Calculated properties

Task: estimate the CCSD(T)//ωB97X-D3(BJ) result for gas-phase H₂O⁺ formation via e⁻ + HfCl₄(OH₂) → HfCl₄ + H₂O⁺ + 2e⁻ (remark: not checked against measurements).
Answer: thermodynamic threshold (T = 0 K) 13.18 eV

Q: What does GGA-PBEsol give for F diffusion along the coincidence interface of Ir(111) with Ta-terminated WC-type TaN(0001) (matched at 16:13 surface cells, rotated by 13.9°, TaN strained by 2.7% and 2.7%) (remark: the same calculation in r2SCAN missed its lab check; an idealized interface; metastable, as the host can rebuild around the defect)?
A: The migration energy of the F–vacancy pair on Ir sites along [1̄01] is 2.98 eV and the migration energy of the F–vacancy pair on Ir sites along [12̄1] is 2.98 eV.

Task: estimate the r2SCAN+rVV10 result for a surface N atom (bonded to H and Si, and to Si of the adsorbate; accepting an H bond from N, donating an H bond to N; 0.1 Å above the adsorbate-free surface's top heavy atom) beside the adsorbed product of the step N-H* + SiH(NMe2)3 → N-Si(NMe2)3* + H2 on β-Si₃N₄ (0001) with surface densities of 6.0 nm⁻² for NH₂ and 6.0 nm⁻² for NH (adsorbed at an areal density of 0.67/nm²) (remark: the product may have lower forms).
Answer: nitrogen–hydrogen bond length 1.03 angstrom, nitrogen–silicon bond length 1.74 angstrom, surface–adsorbate N–Si bond length 1.72 angstrom, H···A distance as acceptor A in N–H···A 2.36 angstrom and r(H···N) as hydrogen-bond donor 1.98 angstrom

Task: estimate the ωB97X-D3(BJ) result for the reactant complex of the gas-phase abstraction Cu(Me-amd) + O → Cu(CH3NC(CH2)NCH3) + OH (triplet; Me-amd: N,N'-dimethylacetamidinate).
Answer: entropy minus the summed entropies of the isolated reactants, all at 1 bar and 298 K -117.5 J/(mol K), r_Cu–O (extra reactant–reactant bond) 1.76 angstrom, Cu–O Mayer BO (additional inter-reactant bond) 1.12, sum of Hirshfeld charges on the atoms of the first reactant 0.35 e and spin density summed over the first reactant's atoms 0.85

Task: estimate the r2SCAN molecular dynamics result for the recoil ejection of HfBr2 from the surface of (1̄11) facet of monoclinic HfO₂, bare before replacement of O by 2 Br at 0.8 nm⁻² (one trajectory at a recoil energy of 18.18 eV, collective outward-normal kick to HfBr₂ including bridging ligands, 5 Hf-O and 3 Br-Hf surface bonds, Hf 1.98 Å below the highest atom, 1.31 nm² cell, 0 K).
Answer: potential energy change at 16.56 fs 1.86 eV, potential energy change at 34.43 fs 4.52 eV, potential energy change at 55.43 fs 6.66 eV, potential energy change at 76.43 fs 7.59 eV, potential energy change at 103.42 fs 9.38 eV and potential energy change at 133.42 fs 10.71 eV

Task: estimate the r2SCAN-D4/SMD//B3LYP-D4 result for the aqueous cleavage of the Ge-Ge bond of GeH-Ge at a corner of a ten-atom cage cut from germanium and capped with H, as on a (111) face (a cluster model of germanium) by F⁻ (direct mechanism with no adduct intermediate, 3 additional explicit waters, etchant concentration 1 mol/L) (remark: this method missed its lab check; ωB97M-V's barriers for Ge and SiGe are far above those from measured etch rates).
Answer: maximum Gibbs energy rise from the reactants or any minimum to a later transition state at 25 °C 148.1 kJ/mol and base-10 logarithm of the per-bond Eyring rate in s⁻¹ at 25 °C and an etchant concentration of 1 mol L⁻¹ -13.2

Q: What does r²SCAN give for the N_2O≡Si• dangling bond with added Br, near the Si₄O₅N₂/Si(001) interface (at a depth of 4.1 Å in amorphous Si₄O₅N₂ from interface 1) (remark: one site in one model; shallow levels aren't counted; a lower structure may be missing)?
A: The most stable charge state over the full Si bandgap is 0.00 e.

Task: estimate the r²SCAN result for Sb on Ti's site in TiTaN2 [I41/amd] (an ordered alloy).
Answer: Sb Bader charge 2.16 e, atomic magnetic moment of antimony 0 μ_B, V_rel 9.8 Å3 and shortest antimony-nitrogen distance 2.16 angstrom

Q: What does r²SCAN give for S-for-Si substitution near the SiO₂/Si(001) interface (z = 4.0 Å into Si, with z = 0 at interface 1) (remark: one site in one model; one charge is only metastable; the same calculation in HSE06 missed its lab check)?
A: The thermodynamic charge-state transition energy (+2/+1) from the top of the silicon valence band is -0.12 eV.

Q: What does DFT-LDA give for a GaS multilayer of 4 layers with stacking sequence AbbA, CaaC, AccA, CaaC (site order: bottom to top, uppercase = anion) (remark: not checked against measurements; the LDA lacks long-range dispersion)?
A: The Eb per interface is 8.46 meV Å⁻².

Task: estimate the HSE result for Se_N at an interfacial N dangling bond with three Ga back-bonds in Al₂O₃/Al₀.₂₅Ga₀.₇₅N(0001) (N-face Al₀.₂₅Ga₀.₇₅N(0001̄)/Al₂O₃, interface no. 2, 1.2 Å on the Al₀.₂₅Ga₀.₇₅N side) (remark: one site in one model; shallow levels aren't counted).
Answer: lowest-energy charge state over the entire Al₀.₂₅Ga₀.₇₅N bandgap 0.00 e

Q: What does r2SCAN+rVV10//rev-vdW-DF2 give for the elementary step cyclo[CCH₂CH₂CHCHCHCH₂CH]* + O* -> cyclo[CCH₂CH₂CCHCH₂CHCH]* + OH* on the Ir(100) surface (remark: the same calculation in rev-vdW-DF2 missed its lab check)?
A: The Ea relative to separately adsorbed reactants is 0.84 eV.

Task: estimate the rev-vdW-DF2 result for an ordered monolayer of the phosphonic acid C11H25O3P (R-PO(OH)2 → RPO3H* + H*, R = undecyl, H* on a surface anion) on bare wurtzite ZnO(101̄0) (surface density 2.39 molecules per nm², 2 in each cell) (remark: this kind of calculation missed its lab check; such tilts were far too large; protons moved, so the layer isn't quite the equation's product).
Answer: mean polar angle of the tail axes w.r.t. the surface normal 63 deg

Q: What does RPBE on r2SCAN geometries give for an Au atom occupying a Nb lattice site in niobium mononitride (NbN) [P6̄m2] (remark: not checked against measurements)?
A: The Au impurity formation energy, referenced to bulk Au and bulk Nb is 5.19 eV.

Task: estimate the G0W0@ωB97X-D3(BJ)//ωB97X-D3(BJ) result for gaseous Ir(C5Me5)(C2H4)2 (name: bis(ethylene)(pentamethylcyclopentadienyl)iridium) (remark: not checked against measurements).
Answer: binding energy of occupied level 25, counted from the highest, with levels of like energy grouped 23.2 eV, binding energy of occupied level 26, counted from the highest, with levels of like energy grouped 24.4 eV and binding energy of occupied level 27, counted from the highest, with levels of like energy grouped 27.2 eV

Q: What does r2SCAN with HSE06 band edges give for interstitial Fe in orthorhombic tantalum(V) nitride (growth conditions chosen to minimise the dopant's formation energy, Fe chemical potential 0 eV referenced to the element) (remark: a lower state may be missing; not converged with the cell's size; not checked against measurements)?
A: The formation energy at the VBM for charge state -1 is 3.80 eV.